Computed values

crystal; space group; functional; zz component of the Ir electric-field-gradient tensor in its principal axis system [×10²¹ V/m²]; Ir quadrupolar asymmetry parameter ηQ
MnFe4IrSi2; P-4m2; r2SCAN; -1.92; 0.00